First-principles data

Q: What does HSE06 ΔSCF on r2SCAN+rVV10 geometries give for a surface Hf atom (bonded to 4 O and 2 F, and to Cl of the adsorbate; 1.0 Å below the adsorbate-free surface's top heavy atom) beside intact adsorbed HfCl4 on F-terminated monoclinic HfO₂(001) (7.6 bridging F/nm²) (coverage 0.95 per nm²) (remark: its lab check passed, but had no case like this; one of several forms of this termination; the surface is metastable, as it has a lower form; less sure for a transition metal in a compound)?
A: The hafnium 4f7/2 core-electron binding energy shift (ΔCEBE) from the same level in the substrate is 0.06 eV.

Q: What does PBEsol ΔSCF on r2SCAN+rVV10 geometries give for a Hf atom (in C3H10HfNO2; bonded to 2 O and N, and to 2 O of the surface) of the adsorbed product of the step O-Hf(NEtMe)2(OH)* + H2O → O-Hf(NEtMe)(OH)2* + HNEtMe (earlier: Hf(NEtMe)4 binds at O-H and loses NEtMe as HNEtMe, then H2O replaces the grafted group's NEtMe with OH, releasing HNEtMe) on α-cristobalite SiO2(101) with 4.9 single silanols per nm² (coverage 0.61 per nm²) (remark: not checked against measurements; the product may have lower forms; less sure for a transition metal in a compound)?
A: The shift in Hf 4f7/2 binding energy from that of Hf with 4 N nearest neighbours in Hf(NEtMe)4 vapour is 1.98 eV.

Q: What does PBEsol ΔSCF on r2SCAN+rVV10 geometries give for a Hf atom (bonded to 4 O, and to O and Ru of the surface) of intact adsorbed Hf(OMe)4 on Ru(0001) with one hcp-bound O atom per four top-layer Ru atoms (2×2 periodicity) (coverage 0.99 per nm²) (remark: not checked against measurements; less sure for a transition metal in a compound)?
A: The core-level Hf 4f7/2 binding-energy shift (relative to Hf bonded to 4 O in gaseous Hf(OMe)4, after adding the adsorbate-free surface's work function) is -0.68 eV.

Q: What does HSE06 ΔSCF on r2SCAN+rVV10 geometries give for a Hf atom (in C6H16HfN2; bonded to 2 N, and to 3 O of the surface) of the adsorbed product of the step O-H* + O-Hf(NEtMe)3* → (O)2Hf(NEtMe)2* + HNEtMe (earlier: Hf(NEtMe)4 binds at O-H and loses NEtMe as HNEtMe) on (0001)-oriented α-Al₂O₃ with its surface hydroxylated to 15.3 bridging OH per nm² (coverage 0.73 per nm²) (remark: not checked against measurements; the product may have lower forms; less sure for a transition metal in a compound)?
A: The shift in Hf 4f7/2 binding energy from that of Hf with 4 N nearest neighbours in Hf(NEtMe)4 vapour is -0.40 eV.

Q: What does RPBE ΔSCF on r2SCAN+rVV10 geometries give for a Hf atom (bonded to 4 I, and to O of the surface) of intact adsorbed HfI4 on TiN(111), with a full layer of O in the places of the next N, and H on one O in three (coverage 1.08 per nm²) (remark: not checked against measurements; an idealized termination; less sure for a transition metal in a compound)?
A: The ΔEB(Hf 4f7/2) relative to Hf bound to 4 I in HfI₄(g), with the adsorbate-free work function φ added to the Fermi-referenced EB is -3.15 eV.

Q: What does PBEsol ΔSCF on r2SCAN+rVV10 geometries give for a Hf atom (bonded to 4 F, and to N of the surface) of intact adsorbed HfF4 on β-Si₃N₄(0001) surface with 6.0 NH₂ and 6.0 NH groups per nm² (coverage 0.67 per nm²) (remark: not checked against measurements; less sure, as electrons probably drifted into a level that the hole pulls down; less sure for a transition metal in a compound)?
A: The ΔBE(Hf 4f7/2) vs. gas-phase HfF₄ (reference Hf bonded to 4 F) is -3.65 eV.

Q: What does PBEsol ΔSCF on r2SCAN+rVV10 geometries give for a Hf atom (bonded to 4 I, and to 2 Si and 2 Ti of the surface) of intact adsorbed HfI4 on clean C54 TiSi₂(001) surface (coverage 0.64 per nm²) (remark: not checked against measurements; the thin slab distorts; the surface is metastable, as it has a lower form; less sure for a transition metal in a compound)?
A: The ΔEB(Hf 4f7/2) relative to Hf bound to 4 I in HfI₄(g), with the adsorbate-free work function φ added to the Fermi-referenced EB is -4.08 eV.

Task: estimate the PBEsol ΔSCF on r2SCAN+rVV10 geometries result for a Hf atom (in C9H24HfN3; bonded to 3 N, and to Ge of the surface) of the adsorbed product of the step Ge-H* + Hf(NEtMe)4 → Ge-Hf(NEtMe)3* + HNEtMe on Ge(100)-(2×1), with one H on each dimer atom (coverage 0.78 per nm²) (remark: not checked against measurements; the product may have lower forms; less sure for a transition metal in a compound).
Answer: shift in Hf 4f7/2 binding energy from that of Hf with 4 N nearest neighbours in Hf(NEtMe)4 vapour -0.16 eV

Task: estimate the PBEsol ΔSCF on r2SCAN+rVV10 geometries result for a Hf atom (bonded to 4 F) of gaseous hafnium tetrafluoride (HfF4) (isolated molecule) (remark: its lab check passed, but lacked some of these elements; less sure for a transition metal in a compound).
Answer: ΔBE(Hf 4f7/2) vs. gas-phase HfCl₄ (reference Hf bonded to 4 Cl) 0.97 eV

Q: What does PBEsol ΔSCF on r2SCAN+rVV10 geometries give for a Hf atom (bonded to 4 Cl, and to F of the surface) of intact adsorbed HfCl4 on Si(100)-(2×1), with one F on each dimer atom (coverage 0.85 per nm²) (remark: not checked against measurements; at best metastable, as a reacted form is lower; less sure, as electrons probably drifted into a level that the hole pulls down; less sure for a transition metal in a compound)?
A: The ΔBE(Hf 4f7/2) vs. gas-phase HfCl₄ (reference Hf bonded to 4 Cl) is -0.98 eV.

Q: What does PBEsol ΔSCF on r2SCAN+rVV10 geometries give for a Hf atom (bonded to 4 I) of gaseous hafnium tetraiodide (HfI4) (isolated molecule) (remark: its lab check passed, but lacked some of these elements; less sure for a transition metal in a compound)?
A: The ΔBE(Hf 4f7/2) vs. gas-phase HfCl₄ (reference Hf bonded to 4 Cl) is -0.93 eV.

Task: estimate the r2SCAN ΔSCF on r2SCAN+rVV10 geometries result for a Hf atom (in C6H18HfN3; bonded to 3 N, and to 2 Mo of the surface) of the adsorbed product of the step Hf(NMe2)4 → Hf(NMe2)3* + NMe2* on uncovered (110) face of molybdenum (coverage 0.89 per nm²) (remark: not checked against measurements; the product may have lower forms; less sure for a transition metal in a compound).
Answer: core-level Hf 4f7/2 binding-energy shift (relative to Hf bonded to 4 N in gaseous Hf(NMe2)4, after adding the adsorbate-free surface's work function) -0.64 eV, initial-state part of the Hf 4f7/2 shift (relative to Hf bonded to 4 N in gaseous Hf(NMe2)4, after adding the adsorbate-free surface's work function) 1.98 eV and final-state (screening) part of the Hf 4f7/2 shift (relative to Hf bonded to 4 N in gaseous Hf(NMe2)4, after adding the adsorbate-free surface's work function) -2.62 eV